First-principles data

Compound, Case, Theory, Remark, Average QTAIM (Bader) charge of the interlayer F atoms [e], Nearest-neighbor F-Si distance (shortest) [Å], Nearest-neighbor F-Ti distance (shortest) [Å]
Ti-terminated C49 TiSi2(010) / 8 F atoms per nm² / Si2-terminated C49 TiSi2(010) junction, "layers listed bottom to top, close-packed directions aligned", r2SCAN, an idealized interface, -0.77, 2.72, 1.91